Computed values

beta-NiAl, niobium incorporated on the nickel sublattice (Nb_{Ni}), 1 out of 16
functional: HSE06
density of states within about 0.4 eV of the Fermi level: 0.337 states/eV per atom

rubidium magnesium rhodium chloride (RbMgRhCl6) (space group P312), (11-20) surface plane, t_film = 6.2 Å
functional: PBEsol
ionization potential: 6.8 eV

MoAl4 (space group Cm), Bi substituting for Al (site 4 of 7), 1 in 24
functional: optB88-vdW
density of states within about 0.4 eV of the Fermi level: 0.210 states/eV per atom

Ti2HgBr4 (space group C2/m), neutral Hg-on-Ti antisite, 28-atom cell
functional: AM05
remark: doubtful: a missing or small moment may come from starting with too little spin, or none
net spin moment of the cell: 0.000 μB
largest spin moment on one atom: 0.000 μB

scandium indium aluminum nitride (ScIn2Al3N6) (space group Cm), cadmium incorporated on the aluminum sublattice (Cd_{Al}) (site 2 of 3), 1 out of 9
functional: PBEsol
substitution energy: 5.4 eV

Ti-Ni compound Ti2Ni (space group Fd-3m), germanium incorporated on the nickel sublattice (Ge_{Ni}), 1 out of 8
functional: r²SCAN+rVV10
density of states within about 0.4 eV of the Fermi level: 1.155 states/eV per atom

Au8Ge (space group I4/mmm), (110) surface, 18.5 Å film
functional: EV93
density of states within about 0.2 eV of the Fermi level: 0.354 states/eV per atom

zirconium tungsten cobalt silicide (ZrWCoSi2) (space group I-4m2), neutral silicon antisite on the tungsten site (Si_{W}), 25-atom supercell
functional: HSEsol
density of states within about 0.4 eV of the Fermi level: 0.353 states/eV per atom
spin polarisation near the Fermi level: -8.18 %
net spin moment of the cell: 10.83 μB
largest spin moment on one atom: 2.231 μB